mBEEF predicts that Ba3BeN2Se (P4/mmm) has an electron effective mass m* of 0.46 mₑ.

vdW-DF gives CdIn2PbCl6 (R3) an electron effective mass m* of 0.48 mₑ.

DFT-PBEsol predicts that Sr2GaBiO6 (C2/m, #12) has an electron effective mass m* of 0.51 mₑ.

HLE17 gives Al3As2Sb (Pmn21, #31) an electron effective mass m* of 0.12 mₑ.

TASK gives ordered Sc0.4In0.6N (Imm2, #44) an electron effective mass m* of 0.31 mₑ.

DFT (r2SCAN) gives Cd3ZnSe3Te (P3m1) an electron effective mass m* of 0.10 mₑ.

DFT (r2SCAN) predicts that Ga4AlP2As3 (R3m) has an electron effective mass m* of 0.12 mₑ.

DFT (r2SCAN) gives Be3ZnS3Se (P3m1, #156) an electron effective mass m* of 0.46 mₑ.

DFT-PBEsol gives Ag4I3Br (I-42m) an electron effective mass m* of 0.16 mₑ.

DFT (r2SCAN) gives LiNbPtCd (F-43m, #216) an electron effective mass m* of 0.26 mₑ.

TASK predicts that ordered Mg0.2Cd0.8S0.4Te0.6 (R3m, #160) has an electron effective mass m* of 0.20 mₑ.

DFT-PBEsol predicts that ScGa6AlN8 (P-42m) has an electron effective mass m* of 0.23 mₑ.

HSE06+D3(BJ) gives C4F12P2 (P-1, #2) (remark: doubtful) an electron effective mass m* of 3.99 mₑ.

r²SCAN+rVV10 predicts that ordered AgInS0.5Se1.5 (C2, #5) has an electron effective mass m* of 0.09 mₑ.

AM05 predicts that LuInV2O8 (I-4m2, #119) has an electron effective mass m* of 1.84 mₑ.

MGGAC gives KRbI2BrCl (P1) (remark: doubtful) an electron effective mass m* of 1.09 mₑ.